Computed values

[r²SCAN+U] CuFe2O4 in P-1: density = 5.22 g/cm³, energy above competing phases = 83 meV/atom; vs lab value: CuFe2O4 (tetragonal spinel, I41/amd): density = 5.35 g/cm³ (slow cooled)
[DFT (r2SCAN)] Zr2Nb2Mn3 in P6/mmm: bulk modulus = 114 GPa
[r²SCAN+rVV10] RbMo3Se3 in P6_3/m: density = 6.09 g/cm³, energy above competing phases = -82 meV/atom, cohesive energy = 4.69 eV/atom
[DFT (r2SCAN)] Ba7Mo4Tc4O24 in P-43m: calculated band gap = 0.00 eV
[DFT (r2SCAN)] MoPd5Te in P4/mmm: formation energy = -0.06 eV per atom
[DFT (r2SCAN)] Nb3Cr2In in Fd-3m: largest atomic moment = 2.09 μB, magnetisation = 0.25 T, size of the spin polarisation at Fermi level = 12 %, lead of parallel spins over the best other order = 5 meV per magnetic atom
[DFT (r2SCAN)] CaCoNi2 in R-3m: magnetic moment = 0.65 μB per atom
[r²SCAN+rVV10] ZnIn2Sb2Te in P3m1: shear modulus = 19 GPa, Young's modulus = 48 GPa
[DFT (r2SCAN)] Mn2Co4Si(11-20) in R-3m: surface energy = 1.90 J/m²
[r²SCAN+rVV10] CuGaGeP3 in P2_1/c: formation energy = -0.20 eV per atom
[DFT (r2SCAN)] NiTi7N8(001) in P2_1/m: work function = 4.18 eV
[DFT-PBEsol] PdIn(100) in P2_13: work function = 4.37 eV